Formula & Symmetry & System & Theory & Remark & Result \\
\hline
Sn2Zn2As3P & C2, #5 & self-trapped hole (STH) & r2SCAN+rVV10 & no self-trapped carrier was found & polaron self-trapping energy 0.00 eV \\
beta-SrNH & - & small electron polaron & r2SCAN meta-GGA & no self-trapped carrier was found & polaron self-trapping energy 0.00 eV \\
ordered Cd0.25Zn0.75Te & P-43m, #215 & small electron polaron & r2SCAN+rVV10 & no self-trapped carrier was found & polaron self-trapping energy 0.00 eV \\
Sr3Ge2B6O16 & P-1, #2 & self-trapped hole (STH) & r2SCAN meta-GGA & - & polaron self-trapping energy 1.06 eV; level position above the VBM 2.47 eV; strain energy of the distorted lattice 1.41 eV \\
orthorhombic ZnAs & - & self-trapped hole (STH) & r2SCAN meta-GGA & no self-trapped carrier was found & polaron self-trapping energy 0.00 eV \\
SrVO2(SeO3)F & Pbca & self-trapped electron & r2SCAN meta-GGA & - & polaron self-trapping energy 0.97 eV; energy level below the conduction band minimum 1.94 eV; strain energy of the distorted lattice 0.97 eV; migration barrier 0.37 eV \\
rock-salt RbH & - & self-trapped hole (STH) & r2SCAN+rVV10 & - & polaron self-trapping energy 0.61 eV; level position above the VBM 3.41 eV; strain energy of the distorted lattice 2.80 eV \\
InAsSe3 & Cmc2_1, #36 & self-trapped hole (STH) & r2SCAN+rVV10 & no self-trapped carrier was found & polaron self-trapping energy 0.00 eV \\